DFT results

Calculations on the initial uptake of tetrakis(ethylmethylamido)hafnium with no inhibitor on bare NiAl(110) versus amorphous SiO2 with 4.1 OH per nm² (precursor at 10 Pa) with transition-state theory on optB88-vdW//r2SCAN+rVV10 (no better than guessing on published processes) (remark: r2SCAN+rVV10 missed its lab check on sticking probabilities; first steps on ideal surfaces, not a film's selectivity; one patch of a glass that a learned potential made; the slab has a lower form; this approach missed its lab check on selectivity; uptake on NiAl(110) may be too high; uptake on SiO2 may be too high) yield a log10 of the uptake rate on NiAl(110) over that on SiO2 (150 °C) of 0.0, a log10 of the uptake rate on NiAl(110) over that on SiO2 (250 °C) of 0.0 and a log10 of the uptake rate on NiAl(110) over that on SiO2 (350 °C) of 0.0.